Computed values

PBEsol gives a neutral missing Te atom in In2CuAgSe2Te2 in C2, #5 (32-atom cell, from the pure elements) a defect formation energy of 1.8 eV.

HSE06 gives the (1 0 0) surface plane of titanium orthosilicate in P-421m, #113 (8.7 Å film) an electron affinity of 4.9 eV.

MACE-MPA-0 (machine-learned potential) predicts that GaNiRhMn in F-43m, #216 has an energy of formation of -0.4 eV per atom.

r²SCAN gives SnSi6C2Ge5 in P1, #1 a lattice constant a of 3.702 Å, a lattice constant b of 6.497 Å and a lattice constant c of 11.15 Å.

PBEsol+D3(BJ) predicts that a 2D sheet of Ga3InSe3S in Pm, #6 (2 layers) has a computed band gap of 1.5 eV.

HSE06 gives neutral Al on the Zr site (site 3 of 3) in Al2Ta3Zr3C4 in P3m1, #156 (36-atom cell, from the pure elements) (remark: doubtful: it includes the strain energy of another functional's geometry) a defect formation energy of 3.6 eV.

PET-OMAD-S (machine-learned potential) gives the (0 0 1) surface plane of ZnCu6Au5 in Immm, #71 (17.7 Å film) a surface energy of 1.4 J/m².

SCAN+rVV10 gives Ga2Te3Se2 in C2/m, #12 an energy of formation of -0.3 eV per atom.